Crystal	Space group	System	Functional	Remark	Result
SnAsSe3	-	2D slab, two layers, parallel, Se over Se	DFT (LDA)	-	work function 5.35 eV
ordered Ba0.5Sr0.5CuSi2	No. 12	2 + 2 superlattice	DFT-r2SCAN	-	volume per atom 20.3 A^3/atom
2H-CuGaO2	-	-	RPA@r2SCAN	-	E_form -1.58 eV/atom
ordered Mg0.5Cd0.5Te	No. 123	-	DFT-r2SCAN	-	volume per atom 27.4 A^3/atom
HfMn2AsP	No. 59	2 + 2 superlattice	DFT-PBEsol	-	volume per atom 13.7 A^3/atom
PdCuTe2Se2	P2	2 + 2 superlattice	DFT-PBEsol	-	E_form -0.19 eV/atom
ordered Sr1.5Ca0.5AgSb	No. 115	-	MACE-MPA-0 (machine-learned potential)	-	GH 15.95 GPa; aggregate Young's modulus Y (VRH) 40.56 GPa; second-order elastic constant C11 50.34 GPa; second-order elastic constant C12 22.39 GPa; second-order elastic constant C13 16.48 GPa; second-order elastic constant C33 55.02 GPa
NiCo3Al2	No. 123	-	PET-OMat-S (machine-learned potential)	-	bulk modulus B0 174 GPa
MnRuAs4	No. 10	-	PBEsol+SOC	-	electronic DOS in a window of about ±0.4 eV centered on the Fermi energy 0.446 states/eV per atom; largest atomic spin magnetic moment 1.790 Bohr magnetons; maximum absolute site-resolved orbital moment m_orb 0.016 Bohr magnetons
PtTe	P63/mmc	-	SCAN	-	E_form -0.30 eV/atom
RuCoCuGa	P4mm	-	PET-OMat-S (machine-learned potential)	-	volume per atom 12.6 A^3/atom
PbZnSeTe	-	2D slab, two layers, turned 180°, Se over Te	DFT (LDA)	doubtful	electron affinity 4.64 eV